Simulation summary

| compound | case | theory | remark | result |
|---|---|---|---|---|
| clean Ru(0001) | reaction Ru(EtCp)2 → C14H17Ru* + H* (by C-H scission; Ru(EtCp)2 = bis(ethylcyclopentadienyl)ruthenium) at a full inhibitor layer of (3-aminopropyl)triethoxysilane (bound by APTES → SiC9H22NO3* + ½ H2; 1.3 per nm²), in-plane cell area 1.57 nm² | r2SCAN+rVV10 | the inhibitors move aside, over an unknown barrier | transition-state C–H distance (reacting atoms) 1.50 Å; transition-state H–Ru distance (reacting atoms) 1.68 Å; transition-state C–Ru distance (reacting atoms) 2.10 Å |
| amorphous Si3N4, surface groups: 4.3 NH2/nm² + 4.3 NH/nm² | reaction N-H* + Hf(NMe2)4 → N-Hf(NMe2)3* + HNMe2 (Hf(NMe2)4 = tetrakis(dimethylamido)hafnium) at a full inhibitor layer of (3-aminopropyl)triethoxysilane (bound by APTES → SiC9H22NO3* + H*; 1.7 per nm²), 1.16 nm² supercell, gas pressure 10 Pa | transition-state theory on rev-vdW-DF2//r2SCAN+rVV10 | not checked against measurements; an unconfirmed saddle; its edge-sharing tetrahedra may be unusually reactive; one patch of a glass that a learned potential made; the reference layer relaxed to a lower form; the separated products may be too high; the slab has a lower form; with estimated vibrations | base-10 logarithm of the per-site net rate in s⁻¹ at 150 °C, assuming no competing reactions -10.9; base-10 logarithm of the per-site net rate in s⁻¹ at 250 °C, assuming no competing reactions -10.3; base-10 logarithm of the per-site net rate in s⁻¹ at 350 °C, assuming no competing reactions -9.9 |
| clean W(110) | reaction Hf(MeCp)2Me2 → C14H19Hf* + H* (by C-H scission; Hf(MeCp)2Me2 = dimethylbis(methylcyclopentadienyl)hafnium) at a full inhibitor layer of (dimethylamino)trimethylsilane (bound by SiMe3(NMe2) → SiC5H14N* + ½ H2; 2.0 per nm²), less one molecule per cell,, 1.48 nm² supercell, gas pressure 10 Pa | transition-state theory on r2SCAN+rVV10 | not checked against measurements; other bonds change too; with estimated vibrations | decadic logarithm of the reverse reaction rate constant, k in s⁻¹, at 250 °C 6.0; log10 of the reactive sticking coefficient at 250 °C 0.0 |
| OH-terminated amorphous HfO2 (6.7 OH nm⁻²) | tetrakis(dimethylamido)hafnium adsorbed on a full inhibitor layer of 1-octanethiol (bound by OctSH + OH* → C8H17S* + H2O; 4.2 per nm²), in-plane cell area 1.19 nm² | HSE06-D3(BJ)//r2SCAN+rVV10 | not checked against measurements; one patch of a glass that a learned potential made | molecular adsorption energy (negative if bound) -0.65 eV |
| bare Cu(111) | reaction C12H28NSi* + H2 → SiMe2(nOct)(NMe2) + H* at a full inhibitor layer of (dimethylamino)dimethyl(octyl)silane (bound by SiMe2(nOct)(NMe2) → SiC12H28N* + ½ H2; 1.3 per nm²), 1.48 nm² cell | rev-vdW-DF2//r2SCAN+rVV10 | r2SCAN+rVV10 missed its lab check on layers' densities and losses | energy of the adsorbed products relative to the separated reactants -0.85 eV; net reaction energy with reactants and products at infinite separation 0.48 eV; energy of desorption of the volatile product 1.33 eV |
| amorphous SiO2 with 4.1 OH per nm² | (tert-butylimido)tris(dimethylamido)tantalum adsorbed on a full inhibitor layer of (dimethylamino)trimethylsilane (bound by SiMe3(NMe2) + H* → SiC3H9* + C2H7N; 2.8 per nm²), 1.45 nm² cell, gas at 10 Pa | transition-state theory on r2SCAN+rVV10 | not checked against measurements; one patch of a glass that a learned potential made; the slab has a lower form; with estimated vibrations | log₁₀ of the equilibrium fractional surface coverage of the undissociated molecule at 250 °C, reactions excluded -10.3 |
| bare Pt(111) | reaction C5H7O2* + H2O → Hacac + OH* at a full inhibitor layer of acetylacetone (enol) (bound by Hacac → C5H7O2* + ½ H2; 2.4 per nm²), 1.67 nm² cell, gas at 10 Pa | transition-state theory on optB88-vdW//r2SCAN+rVV10 | r2SCAN+rVV10 missed its lab check on layers' densities and losses; other bonds change too | Ea for desorption of the gaseous product (Arrhenius, 250 °C) 0.82 eV; log10 of the desorption rate constant of the gaseous product in s⁻¹ at 250 °C 10.4 |
| amorphous Al2O3 with 7.2 OH per nm² | reaction C4H10O3P* + H2O → BuPO3H2 + OH* at a full inhibitor layer of butylphosphonic acid (bound by BuPO3H2 + OH* → PC4H10O3* + H2O; 5.4 per nm²), 1.11 nm² cell | r2SCAN+rVV10 | one patch of a glass that a learned potential made; the reference surface relaxed to a lower form; the slab has a lower form | Bader charge of the reacting H atom at the transition state 0.65 e |
| AlN(0001), with NH2 on three in four of the top Al atoms and NH3 on the rest, carrying the product of Mo(PhEt)2 → Mo(PhEt)* + PhEt | reaction Mo(PhEt)* + H2 → Mo(H2)* + PhEt (with the co-reactant's H-H bond parted), 1.00 nm² cell | optB88-vdW//r2SCAN+rVV10 | not checked against measurements; a lower path may exist; from a constrained structure, not a true saddle; its electronic state is in doubt; the polar slab has an unscreened field; the precursor's own reaction is doubtful | activation energy from the adsorbed state 1.18 eV; transition-state level, with the zero of energy at the separated reactants 1.07 eV |
| wurtzite-phase ZnO(0001) hydroxylated to a coverage of 5.6 bridge-bonded OH per nm² | reaction C6H6N* + H* → aniline at a full inhibitor layer of aniline (bound by aniline + OH* → C6H6N* + H2O; 4.9 per nm²), in-plane cell area 1.44 nm² | optB88-vdW//r2SCAN+rVV10 | r2SCAN+rVV10 missed its lab check on layers' densities and losses; the polar slab has an unscreened field | largest barrier from a minimum on the path itself 1.84 eV; energy of desorption of the volatile product 0.92 eV |
| bare TiN(100) surface | full inhibitor layer of pinacolborane (bound by HBpin → HBpin*), lateral cell area 1.78 nm², 2.2 molecules per square nanometre | rev-vdW-DF2//r2SCAN+rVV10 | r2SCAN+rVV10 missed its lab check on layers' densities and losses; its electronic state is in doubt | average energy change of the reaction per molecule -1.54 eV |
| bare cubic TaN(100), distorted | reaction C2H3O2* + H2 → AcOH + H* at a full inhibitor layer of acetic acid (bound by AcOH → C2H3O2* + ½ H2; 5.2 per nm²), 1.54 nm² cell | r2SCAN+rVV10 | this method missed its lab check on layers' densities and losses; the ideal slab's distortion is peculiar to this cell | energy of the adsorbed products relative to the separated reactants 0.94 eV |